DFT results

crystal, symmetry, case, method, remark, result, measured
rock salt NbC, -, -, DFT-LDA, -, D(E) averaged from about 0.2 eV below to about 0.2 eV above EF 0.362 states/eV per atom; mean magnitude of the group velocity on the Fermi surface 8.167 10⁵ m/s, -
Au4In7Bi, Amm2, +1.6% biaxial strain in the (100) plane, DFT (PBE), -, calculated bandgap energy 0.00 eV, -
CoBr2, -, "2D sheet, +1.5% biaxial strain in its plane", DFT (PBEsol), -, "largest local spin magnetic moment μ_spin 2.413 μ_B; strain-induced change in total energy 2.087 meV/atom; average in-plane stress σ2D (+ tensile, − compressive) 0.655 N/m", -
AlNb6Sb, "Pm-3, cubic", on the lattice of Nb6AlAs, DFT (PBEsol), -, avg. NN distance rNN 2.591 angstrom; average nearest-neighbor distance at the 12-coordinate Sb site 2.868 angstrom, -
TaScO4, "P2_1, monoclinic", on the lattice of YTaO4, DFT-LDA, -, calculated bandgap energy 3.14 eV, -
Al3AuGd, "I4mm, tetragonal", -, DFT (PBEsol), -, calculated density 7.458 g/cm³; avg. NN distance rNN 2.614 angstrom; a-axis lattice constant 4.203 angstrom; lattice parameter c 10.97 angstrom; average nearest-neighbor distance at the 5-coordinate Au site 2.514 angstrom, -
ZnCdMg2O4, "Pm, monoclinic", -1% biaxial strain in the (001) plane, DFT (PBEsol), -, a-axis lattice constant 5.273 angstrom; b lattice parameter 3.291 angstrom; lattice parameter c 5.882 angstrom; calculated density 4.724 g/cm³; avg. NN distance rNN 1.986 angstrom; minimum first-shell coordination distance d_min of Mg 1.924 angstrom, -
Zr2ScKO6, "Amm2, orthorhombic", at 8 GPa, DFT (PBE), -, calculated min. direct gap 3.858 eV, -
HgPt2S3, "P-3m1, trigonal", on the lattice of Pt2HgSe3, DFT (PBEsol), -, D(E) averaged from about 0.4 eV below to about 0.4 eV above EF 0.210 states/eV per atom, -
ordered Sn1.5Ge0.5C, "P3m1, trigonal", -, DFT (PBEsol), -, cell volume per atom 19.3 Å³/atom, -
ZrO2, P42/nmc, +3% uniaxial strain along [110], DFT (PBEsol), -, min. optical phonon freq. at Γ (imag. as negative) 77.42 cm⁻¹; average high-frequency dielectric constant 5.619; orientationally averaged refractive index in the long-wavelength limit 2.370, "ZrO2 (tetragonal, P42/nmc): refractive index = 2.05 (film, visible region, approximate); unstrained ZrO2 (tetragonal, P42/nmc): electronic permittivity = 4.9 (average over directions)"
MnP-type NiSi, Pnma, -, DFT-LDA, -, density of states at the Fermi energy 0.261 states/eV per atom, -
NiCu3Al3, Cm, -, rSCAN, doubtful: it includes the strain energy of another functional's geometry, E_form -0.31 eV atom⁻¹, -
dhcp Co, -, -, DFT (PBEsol), -, calculated density 9.419 g/cm³; avg. NN distance rNN 2.444 angstrom; a-axis lattice constant 2.455 angstrom; lattice parameter c 7.963 angstrom; average nearest-neighbor distance at the 12-coordinate Co site 2.449 angstrom, "Co (hcp, P63/mmc): density = 8.8 g/cm³ (298 K)"
VWO4, "Cmmm, orthorhombic", +1.2% uniaxial strain along [100], DFT (PBE), -, longest V–neighbour distance in the first coordination sphere 2.002 angstrom; mean transverse strain ε_trans -0.224 %, -
HfVS2Se2, -, 2D sheet, HSE06 hybrid DFT, -, largest local spin magnetic moment μ_spin 1.538 μ_B, -
CdCl2-type CoCl2, R-3m, "+1.6% uniaxial strain along [11-20], other dimensions held", vdW-DF-cx, -, min. optical phonon freq. at Γ (imag. as negative) 160.3 cm⁻¹, -
PtPdGeSi, Cc, -, r2SCAN meta-GGA, doubtful: it includes the strain energy of another functional's geometry, configurational energy (Pm ordering taken as zero) -11.91 meV/atom, -
ZnCuPCl, -, 2D sheet, DFT (PBE), -, D(E) averaged from about 0.2 eV below to about 0.2 eV above EF 0.950 states/eV per atom; DOS spin polarization near EF -57.97 %; mean in-plane stiffness (2D Young's modulus) 26.48 N/m; largest local spin magnetic moment μ_spin 0.191 μ_B, -
Ni2Sn2O7, Fd-3m, -, PBE+U, -, E_form -1.43 eV atom⁻¹, -
ordered Ge0.5Si0.5O2, "Cmmm, orthorhombic", -, PBEsol+U, -, cell volume per atom 8.6 Å³/atom, -
ordered W0.75Mo0.25Se2, "P-6m2, hexagonal", "-3% biaxial strain in the (0001) plane, other dimensions held", GFN1-xTB (tight binding), -, effective mass of electrons 0.58 m_e, -
MgAu3, "Pm-3m, cubic", -, PET-OMAD-S (machine-learned potential), -, E_form -0.40 eV atom⁻¹, -
cubic perovskite GaLaO3, -, -, DFT (PBE), -, polycrystalline longitudinal sound velocity 6.617 km/s; aggregate shear-wave velocity VS 3.765 km/s; θD^el 544.9 K, -
V3K3O8, "P-3m1, trigonal", -, r2SCAN meta-GGA, -, magnetization M 0.00 μ_B/atom, -
WCeSr2S6, "P4/mmm, tetragonal", at 8 GPa, LDA (VWN), -, calculated bandgap energy 0.00 eV, -
CSi2, Imma, at 3 GPa, DFT (PBEsol), -, D(E) averaged from about 0.2 eV below to about 0.2 eV above EF 0.281 states/eV per atom, -
In3P2As, "I-4m2, tetragonal", -, DFT (PBE), -, cell volume per atom 27.5 Å³/atom, -
PdPtTe4, "C2/m, monoclinic", -0.8% biaxial strain in the (001) plane, DFT (PBEsol), -, cell volume per atom 23.9 Å³/atom, -
Ti2AlCuO6, "R3, rhombohedral", +2.4% biaxial strain in the (0001) plane, r2SCAN meta-GGA, without LO-TO splitting, highest phonon wavenumber at q = 0 (without LO–TO splitting) 694 cm⁻¹, -
Cd3ZnS4, Cm, -2.4% uniaxial strain along [100], optB88-vdW, -, hole conductivity effective mass (directional harmonic mean) 0.374 m_e; strain-induced change in total energy 2.200 meV/atom; stress along the uniaxial loading direction (positive for tension) -1.179 GPa, -
LiZrPt2, Fm-3m, at 4 GPa, DFT (PBEsol), without LO-TO splitting, highest phonon wavenumber at q = 0 (without LO–TO splitting) 392 cm⁻¹, -